ωB97X-D3(BJ) gives gaseous CHF2CF2 (name: 1,1,2,2-tetrafluoroethyl radical) a shortest distance between bonded carbon and fluorine atoms of 1.326 Å, a longest bonded C–F distance of 1.364 Å, a C-C internuclear distance of 1.510 Å and a bond length r(C-H) of 1.093 Å.